First-principles data

With HSE06, we obtain for S on O's site in HfZrO4 [Pc] (polar orthorhombic phase, Hf and Zr in alternate (001) planes, charge -1, spin 1/2, on the O site with 1 Hf and 2 Zr at a mean 2.11 Å, about C1 symmetry, nucleus: Hf with 7 O at 2.06 to 2.24 Å, 3.29 Å from the atom with the most spin) a net spin within the atom's Voronoi cell of 0.023 electrons, a net s-electron spin within the atom's projector augmented-wave sphere of 0.001 electrons and a d-orbital spin population in the atom's PAW sphere of 0.022 electrons. With PBEsol on HSE06 geometries, we obtain for F on O's site next to a vacancy of O in hexagonal La2O3 [P-3m1] (charge -1, spin 1, on the O site with 6 La at a mean 2.73 Å and the O site with 4 La at a mean 2.39 Å, about Cs symmetry, nucleus: La with 6 O at 2.38 to 2.85 Å, 3.68 Å from the atom with the most spin) a net spin within the atom's Voronoi cell of 0.146 electrons. With r²SCAN on HSE06 geometries, we obtain for substitutional Ga (GaC) in cubic diamond (carbon) (charge 0, spin 1/2, about C3v symmetry, nucleus: C with 3 C at 1.49 to 1.50 Å and 1 Ga at 1.86 Å, with the most spin) a net spin within the atom's Voronoi cell of 0.282 electrons. With DD-PBE0 on HSE06 geometries, we obtain for an interstitial Fe atom (Fe_i) in Ge (germanium) (at the measured lattice, charge +1, spin 3/2, about C3v symmetry, nucleus: Ge with 4 Ge at 2.43 to 2.49 Å and 1 Fe at 2.57 Å, 2.57 Å from the atom with the most spin) a net spin within the atom's Voronoi cell of 0.007 electrons. Calculations on Si on N's site next to Ti on Si's site in beta-Si3N4 [P63/m] (charge 0, spin 1/2, on the N site with 3 Si at a mean 1.73 Å, about Cs symmetry, nucleus: Si with 4 N at 1.72 to 1.73 Å, 3.53 Å from the atom with the most spin, mean of 2 alike) with r²SCAN on HSE06 geometries yield a net spin within the atom's Voronoi cell of 0.005 electrons. Calculations on a Zn substitutional on Mg (ZnMg) in MgO (magnesium monoxide) (charge +1, spin 1/2, about D2h symmetry, nucleus: Zn with 6 O at 2.02 to 2.13 Å, part of the defect, 2.02 Å from the atom with the most spin) with PBEsol on HSE06 geometries (remark: not a gapped ground state in this method) yield a net spin within the atom's Voronoi cell of 0.114 electrons. With r²SCAN on HSE06 geometries, we obtain for a Se–vacancy defect pair (SeP–VIn) in InP (indium monophosphide) (charge -1, spin 1/2, about Cs symmetry, nucleus: Se with 3 In at 2.64 to 2.66 Å, part of the defect, 4.17 Å from the atom with the most spin) a net spin within the atom's Voronoi cell of 0.004 electrons. Calculations on a Fe–Sn defect pair (FeGa–SnGa) in monoclinic gallia (charge +1, spin 5/2, on the Ga site with 6 O at a mean 2.00 Å and the Ga site with 6 O at a mean 2.00 Å, about C1 symmetry, nucleus: Sn with 6 O at 2.01 to 2.10 Å, part of the defect, 3.19 Å from the atom with the most spin) with DD-PBE0 on HSE06 geometries yield a net spin within the atom's Voronoi cell of 0.000 electrons. Calculations on F on C's site next to Mg on Si's site in 4H-SiC [P63mc] (4H polytype, charge 0, spin 1/2, on the hexagonal site of C and the quasi-cubic site of Si, about C1 symmetry, nucleus: F with 2 Si at 1.80 to 2.03 Å and 1 Mg at 2.06 Å, part of the defect, 2.62 Å from the atom with the most spin) with r²SCAN on HSE06 geometries (remark: this charge is never the stable one) yield a net spin within the atom's Voronoi cell of 0.110 electrons. Calculations on a C–Na defect pair (C_Si–Na_i) in low quartz (silicon(IV) oxide) (charge 0, spin 1/2, about C1 symmetry, nucleus: Si with 4 O at 1.60 to 1.65 Å, 2.69 Å from the atom with the most spin) with DD-PBE0 on HSE06 geometries yield a net spin within the atom's Voronoi cell of 0.003 electrons. With PBEsol on HSE06 geometries, we obtain for a Ni substitutional on Zr (NiZr) in baddeleyite (zirconium oxide) (charge 0, spin 1, about C1 symmetry, nucleus: Ni with 6 O at 1.86 to 2.18 Å, part of the defect and with the most spin) (remark: a lower, rearranged state exists; not a gapped ground state in this method) a net spin within the atom's Voronoi cell of 0.914 electrons. Calculations on a Ba–S defect pair (BaHf–SO) in monoclinic hafnium dioxide [#14] (charge -1, spin 1/2, on the O site with 3 Hf at a mean 2.08 Å, about C1 symmetry, nucleus: Hf with 6 O at 2.00 to 2.22 Å and 1 S at 2.51 Å, 2.51 Å from the atom with the most spin) with PBEsol on HSE06 geometries (remark: this charge is never the stable one) yield a net spin within the atom's Voronoi cell of 0.008 electrons.